DFT results

tetragonal BiTeF (P4/nmm, no. 129) / r2SCAN meta-GGA / E_form: -1.12 eV atom⁻¹
MgCu3 (P63/mmc) / r2SCAN meta-GGA / E_form: -0.04 eV atom⁻¹
monoclinic NaTlGa2Te3 (C2/m, no. 12) / r²SCAN+rVV10 / E_form: -0.55 eV atom⁻¹
orthorhombic TiMoN2 (Pmmn, no. 59) / r2SCAN meta-GGA / E_form: -1.19 eV atom⁻¹
cubic NaSr3CBr3 (I4132, no. 214) / r2SCAN meta-GGA / E_form: -1.31 eV atom⁻¹
orthorhombic GaGe2 (Pmma, no. 51) / r2SCAN meta-GGA / E_form: 0.12 eV atom⁻¹
Ba4Bi3ThO12 (R-3), no spin / r²SCAN+rVV10 / E_form: -2.46 eV atom⁻¹
orthorhombic CdIn2GeN4 (Pnma, no. 62) / r2SCAN meta-GGA / E_form: -0.08 eV atom⁻¹
Na2ZnF4 (Pbam) / r2SCAN meta-GGA / E_form: -2.83 eV atom⁻¹
MnVO3 (Cc) / r2SCAN meta-GGA / E_form: -2.36 eV atom⁻¹
cubic Co3RuN4 (P-43m, no. 215) / r2SCAN meta-GGA / E_form: 0.11 eV atom⁻¹
orthorhombic SrAuIn4 (Cmcm, no. 63) / r2SCAN meta-GGA / E_form: -0.47 eV atom⁻¹
tetragonal Sr4La4Al6WSiO24 (P4mm, no. 99) / r2SCAN meta-GGA / E_form: -3.36 eV atom⁻¹
NiTe (R-3m) / r2SCAN meta-GGA / E_form: -0.11 eV atom⁻¹ [experiment: NiTe (P63/mmc): formation enthalpy -38 kJ/mol (298 K)]
orthorhombic Ta10Ga5GeC2 (Pmma, no. 51) / r2SCAN meta-GGA / E_form: -0.47 eV atom⁻¹
Rb2KBa2W2O8(AsO4) (P-1) / r2SCAN meta-GGA / E_form: -2.46 eV atom⁻¹